First-principles data

crystal & symmetry & functional & G [GPa] & modulus of elasticity in tension [GPa] \\
\hline
Hf2N2S & Immm & r2SCAN & 72 & 184 \\